| formula | symmetry | theory | remark | ΔHf [eV/atom] |
|---|---|---|---|---|
| LaMnCuIr2As12 | P-1 | GGA-PBE | - | -0.35 |
| GaAlAs2 | Cm | DFT-LDA | - | -0.41 |
| LaLuAl2O6 | I-42m | r2SCAN meta-GGA | - | -3.56 |
| Pb2Ge5Si5 | P3m1 | revTPSS | doubtful: it includes the strain energy of another functional's geometry | 0.24 |